r2SCAN+rVV10 predicts that the thallium copper ruthenium chloride TlCuRuCl<sub>6</sub> [P2<sub>1</sub>] has an effective mass m<sub>n</sub>* for electrons 2° away from [101] of 8.6 mₑ, a m<sub>e</sub>*[010] of 13 mₑ and an effective mass m<sub>n</sub>* for electrons 2° away from [10−1] of 45 mₑ. r²SCAN predicts that Sr2MoO5 [C2/m] has an electron effective mass along a direction 17° from [001] of 7.2 mₑ, a m<sub>e</sub>*[010] of 7.9 mₑ and an effective mass of conduction electrons along a direction inclined 17° to the reciprocal lattice vector a* of 15 mₑ. r2SCAN+rVV10 predicts that NaUCl4 [C2/m] has an electron effective mass along a of 0.90 mₑ and a m<sub>e</sub>*[010] of 1.2 mₑ. r2SCAN+rVV10 gives K3Ce2InS6 [C2/m] an electron effective mass along a of 0.63 mₑ, a m<sub>e</sub>*[010] of 0.65 mₑ and an electron effective mass perpendicular to the ab plane of 16 mₑ. r²SCAN gives the barium gadolinium zinc oxide Ba<sub>5</sub>Gd<sub>8</sub>Zn<sub>4</sub>O<sub>21</sub> [I4/m] an electron effective mass in the ab plane of 8.0 mₑ and an electron effective mass along [001] of 1.3 mₑ. r2SCAN+rVV10 gives NaIBr<sub>3</sub> [P-1] an effective mass of electrons (8° from the normal to the a–c plane) of 0.77 mₑ, an effective mass of conduction electrons along a direction inclined 17° to the reciprocal lattice vector a* of 12 mₑ and an electron effective mass along a direction 8° from [001] of 24 mₑ. r²SCAN gives Ca2ThH8 [Immm] an electron effective mass along a of 0.44 mₑ, a m<sub>e</sub>*[010] of 0.76 mₑ and an electron effective mass along [001] of 5.1 mₑ. r2SCAN+U predicts that the manganese titanium tin oxide Mn<sub>2</sub>TiSnO<sub>6</sub> [R3] has an electron effective mass in the ab plane of 1.6 mₑ and an electron effective mass along [001] of 1.6 mₑ. r2SCAN+rVV10 gives K<sub>8</sub>H<sub>3</sub>Br<sub>4</sub>Cl [R-3m] an electron effective mass in the ab plane of 0.61 mₑ and an electron effective mass along [001] of 0.57 mₑ. r2SCAN+rVV10 gives intermetallic RbNaTlBi [R3m] an electron effective mass in the ab plane of 0.29 mₑ and an electron effective mass along [001] of 0.39 mₑ. r2SCAN+rVV10 predicts that C<sub>10</sub>H<sub>13</sub>N<sub>3</sub>O [P-1] has an effective mass of conduction electrons along a direction inclined 7° to the reciprocal lattice vector a* of 1.3 mₑ and an electron effective mass at 6° from the b axis of 4.4 mₑ. r2SCAN+U predicts that alpha-quartz-type iron phosphate has an electron effective mass in the ab plane of 15 mₑ. r2SCAN+rVV10 predicts that C<sub>12</sub>H<sub>30</sub>N<sub>2</sub>O<sub>7</sub> [R3] has an electron effective mass in the ab plane of 5.8 mₑ and an electron effective mass along [001] of 6.4 mₑ. r2SCAN+U gives TiNb<sub>3</sub>(PO<sub>4</sub>)<sub>6</sub> [P1] an effective mass m<sub>n</sub>* for electrons 15° away from [01−1] of 6.7 mₑ, an effective electron mass at 20° to the a direction of 6.9 mₑ and an effective mass m<sub>n</sub>* for electrons 14° away from [111] of 8.5 mₑ. r2SCAN+rVV10 gives the rubidium chromium selenide Rb<sub>2</sub>CrSe<sub>2</sub> [Ibam] an electron effective mass along [001] of 4.4 mₑ and an electron effective mass along a of 16 mₑ. r2SCAN+rVV10 gives the rubidium indium sulfide RbInS<sub>2</sub> [I4/mcm] an electron effective mass in the ab plane of 0.40 mₑ and an electron effective mass along [001] of 0.23 mₑ. r²SCAN gives double perovskite Sr<sub>2</sub>LuTaO<sub>6</sub> an electron m* at 4° relative to the a–b plane normal of 0.80 mₑ, a m<sub>e</sub>*[010] of 0.95 mₑ and an effective electron mass at 4° to the a direction of 1.0 mₑ. r2SCAN+rVV10 predicts that bismuth pentafluoride (BiF<sub>5</sub>) [I4/m] has an electron effective mass in the ab plane of 1.1 mₑ and an electron effective mass along [001] of 0.82 mₑ. r2SCAN+rVV10 gives the barium hafnium bromide BaHfBr<sub>6</sub> [C2/m] an effective mass of conduction electrons along a direction inclined 6° to the reciprocal lattice vector a* of 0.98 mₑ, a m<sub>e</sub>*[010] of 1.2 mₑ and an electron effective mass along a direction 6° from [001] of 2.1 mₑ. r2SCAN+rVV10 gives CsKSiOSe2 [P-1] an effective mass of electrons (24° from the normal to the a–c plane) of 0.25 mₑ, an effective mass of conduction electrons along a direction inclined 20° to the reciprocal lattice vector a* of 0.48 mₑ and an effective mass m<sub>n</sub>* for electrons 14° away from [011] of 0.50 mₑ. r²SCAN predicts that the sodium lithium beryllium hydride Na<sub>2</sub>LiBe<sub>2</sub>H<sub>7</sub> [P-42<sub>1</sub>m] has an electron effective mass in the ab plane of 1.7 mₑ and an electron effective mass along [001] of 1.1 mₑ. r2SCAN+U+rVV10 predicts that K2PbVCl6 [P-1] has an effective mass of conduction electrons along a direction inclined 12° to the reciprocal lattice vector a* of 1.8 mₑ, an effective mass m<sub>n</sub>* for electrons 10° away from [011] of 2.8 mₑ and an effective mass m<sub>n</sub>* for electrons 14° away from [01−1] of 3.6 mₑ. r2SCAN+rVV10 predicts that LiTlAgCl3 [P21/m] has a m<sub>e</sub>*[010] of 0.66 mₑ, an effective electron mass at 14° to the a direction of 1.2 mₑ and an electron m* at 14° relative to the a–b plane normal of 3.0 mₑ. r²SCAN gives SrSbO<sub>2</sub>I [Cmcm] an electron effective mass along [001] of 0.58 mₑ, a m<sub>e</sub>*[010] of 0.59 mₑ and an electron effective mass along a of 1.1 mₑ.